Formula, Space group, Case, experimental value, Theory, Remark, Result
tetragonal barium indium gold germanide (BaInAuGe2), I4mm, "Ga_Ge defect, 1 out of 10", -, r2SCAN, -, density of states within about 0.4 eV of the Fermi level 0.359 states/eV per atom
triclinic Zn3Cd3S5Se, P1, "Al_Zn defect (site 1 of 3), 1 out of 6", -, LAK, doubtful: it includes the strain energy of another functional's geometry, substitution energy 1.1 eV
orthorhombic ordered CoZnSn0.5Si0.25Ge0.25, Imm2, -, -, MACE-MPA-0 (machine-learned potential), -, volume 16 Å³/atom
trigonal ordered CdS0.5Te0.5, P3m1, -, -, M06-2X, -, theoretical widest gap near the Fermi level 3.110 eV; theoretical gap between filled and empty levels 3.110 eV
trigonal ZrNi8Zn3 intermetallic, P3m1, "neutral Va_Zn defect (next to 12 Ni and 4 Zn), 36-atom cell, μi = μi(pure element)", -, HSE06, doubtful: it includes the strain energy of another functional's geometry, formation energy 2.1 eV
Sr2WAgO6, C2/m, "La substituting for Sr, 1 in 6", -, r2SCAN, -, substitution energy -2.9 eV
rhombohedral yttrium gallium selenide (YGaSe2), R-3m, "(11-20) face, slab thickness = 4.0 Å", -, PET-OMat-S (machine-learned potential), -, surface energy 0.4 J/m2
trigonal Y2C (diyttrium carbide), P-3m1, "(11-20) face, slab thickness = 8.9 Å", -, HSE06, doubtful: it includes the strain energy of another functional's geometry, surface energy 1.3 J/m2
monoclinic BeMg5S3Te3, Cm, -, -, r²SCAN50, -, onset of strong absorption (10 per μm) 6.380 eV; reflectance at 589 nm 11.43 %; refractive index at 589 nm 2.022; extinction coefficient at 589 nm 0.000; refractive index at 193 nm 2.896; extinction coefficient at 193 nm 0.165
Rh4Co6NiRu, P-1, -, -, HSE06, -, density of states within about 0.4 eV of the Fermi level 0.365 states/eV per atom; spin polarisation near the Fermi level -28.61 %; largest spin moment on one atom 2.350 μB
Ta2CrMn3, R-3m, -, -, r2SCAN, doubtful, lattice constant a 4.969 Å; lattice constant c 11.66 Å
orthorhombic barium palladium zinc antimonide (BaPdZnSb2), Cmme, -, -, HSE06, -, density of states within about 0.4 eV of the Fermi level 0.224 states/eV per atom
In7N2PAs4, Imm2, "Sn substituting for In (site 1 of 7), 7.14% Sn", -, r2SCAN, doubtful, net spin moment of the cell 0.467 μB; largest spin moment on one atom 0.037 μB
Ba2TiSnO6, Fm-3m, "neutral Ba vacancy, 30-atom cell, from the pure elements", -, SCAN, doubtful: it includes the strain energy of another functional's geometry, formation energy 10.0 eV
orthorhombic MnB (manganese monoboride), Cmcm, -, "MnB (orthorhombic, Pnma): formation enthalpy = -75.3 kJ/mol (298.15 K)", HSE06, doubtful: it includes the strain energy of another functional's geometry, formation energy -0.1 eV/atom
orthorhombic YK3B2O6, Pnnm, "Cl_O defect (site 2 of 2), 1 out of 24", -, r2SCAN, doubtful, net spin moment of the cell 0.250 μB; largest spin moment on one atom 0.007 μB
tetragonal copper manganese sulfide (CuMn5S8), I-4m2, "Ge_Mn defect (4-fold site), 1 out of 10", -, PBEsol, -, substitution energy 1.1 eV
Ba3Hg10In, C2/m, "neutral In-on-Hg antisite (11-fold site), 28-atom cell", -, r²SCAN+SOC, -, density of states within about 0.4 eV of the Fermi level 0.460 states/eV per atom
Ru2Co3, C2/m, "(100) surface, 3.6 Å film", -, PBEsol, -, net magnetic moment 1.1 μB/atom
Sb2Se2S, -, two-dimensional crystal, -, LDA, -, mean electron effective mass 0.15 m_e
tetragonal Sc3Zn2In intermetallic, P4/mmm, -, -, r2SCAN, -, volume 20 Å³/atom
tetragonal MnRu3In4Sn4 intermetallic, P4, -, -, MACE-MPA-0 (machine-learned potential), -, transverse speed of sound in a polycrystal 2.237 km/s; elastic Debye temperature 270.2 K
monoclinic Mo4TiS8Se2, Cm, "two-dimensional crystal, layer count 2", -, rVV10, -, density of states within about 0.2 eV of the Fermi level 0.330 states/eV per atom
tetragonal cadmium beryllium telluride (CdBe3Te4), I-42m, -, -, r2SCAN, -, elastic constant C44 38.34 GPa; Poisson's ratio (Hill average) 0.260; longitudinal speed of sound in a polycrystal 4.242 km/s; transverse speed of sound in a polycrystal 2.416 km/s; elastic Debye temperature 271.8 K